Calculated properties

r²SCAN run on AlHfBO5 (C2/c, monoclinic) finished: calculated density = 6.91 g/cm^3, cohesive energy of the solid = 6.97 eV atom⁻¹
r²SCAN run on Ta3WNi2N (P4mm) finished: calculated density = 14.93 g/cm^3, energy relative to competing phases = 242 meV per atom, cohesive energy of the solid = 6.94 eV atom⁻¹, electronic DOS g(EF) = 0.59 per eV per atom
r²SCAN run on MgRe2N4 (P6_3/mmc, hexagonal) finished: calculated density = 9.42 g/cm^3, energy relative to competing phases = 94 meV per atom, cohesive energy of the solid = 5.59 eV atom⁻¹
r2SCAN+rVV10 run on BaCdSiTe4 (P4/nbm, tetragonal) finished: calculated density = 4.98 g/cm^3, energy relative to competing phases = 20 meV per atom, cohesive energy of the solid = 3.43 eV atom⁻¹
r²SCAN run on Sn2(CN2)3 (R3c) finished: calculated density = 3.48 g/cm^3, cohesive energy of the solid = 5.13 eV atom⁻¹
r²SCAN run on Co2NiIr (Cmcm, orthorhombic) finished: calculated density = 13.05 g/cm^3, energy relative to competing phases = -17 meV per atom, cohesive energy of the solid = 5.34 eV atom⁻¹, electronic DOS g(EF) = 0.47 per eV per atom
r²SCAN run on B6TeO12 (R-3, rhombohedral) finished: calculated density = 2.76 g/cm^3, energy relative to competing phases = 27 meV per atom, cohesive energy of the solid = 6.05 eV atom⁻¹
r²SCAN run on W3ReSi8 (Cmmm, orthorhombic) finished: calculated density = 10.01 g/cm^3, energy relative to competing phases = 39 meV per atom, cohesive energy of the solid = 6.02 eV atom⁻¹, electronic DOS g(EF) = 0.19 per eV per atom
r2SCANh run on Mg23SnW8O48 (P1, triclinic) finished: calculated density = 5.88 g/cm^3
r2SCAN+U run on Mg7Fe2O9 (C2/m, monoclinic) finished: calculated density = 4.13 g/cm^3, energy relative to competing phases = 10 meV per atom
r2SCAN+U run on Magnéli phase Ti8O15 finished: calculated density = 4.23 g/cm^3, energy relative to competing phases = 5 meV per atom
r2SCAN+rVV10 run on Ti6Re2Os3Hg5 (P-4m2, tetragonal) finished: calculated density = 13.10 g/cm^3, energy relative to competing phases = 26 meV per atom, cohesive energy of the solid = 5.11 eV atom⁻¹, electronic DOS g(EF) = 0.39 per eV per atom
r2SCAN+U run on Rh2O3(II)-type Fe2O3 finished: calculated density = 5.38 g/cm^3, energy relative to competing phases = 58 meV per atom; vs experiment: Fe2O3 (γ (maghemite)): density = 5 g/cm³
r²SCAN run on YCoC (P4_2/mmc, tetragonal) finished: calculated density = 5.79 g/cm^3, energy relative to competing phases = -42 meV per atom, cohesive energy of the solid = 5.86 eV atom⁻¹, electronic DOS g(EF) = 0.33 per eV per atom
r²SCAN run on Pt10As3Te17 (Cm, monoclinic) finished: calculated density = 9.64 g/cm^3, energy relative to competing phases = 45 meV per atom, cohesive energy of the solid = 3.88 eV atom⁻¹, electronic DOS g(EF) = 0.21 per eV per atom
r²SCAN run on ordered Hf0.5Zr0.5NI0.5Br0.5 (Pm, monoclinic) finished: calculated density = 5.82 g/cm^3, energy relative to competing phases = 5 meV per atom, cohesive energy of the solid = 5.81 eV atom⁻¹